When Co3 Cu2 in Immm, No. 71 (+0.8% uniaxial strain along [100]) is calculated with DFT (LDA), the net moment is 0.87 μB/atom. We ran DFT (LDA) on manganese gallium nitride (Mn₃GaN) in Pm3̄m, No. 221 and found that its net moment is 0.53 μB/atom.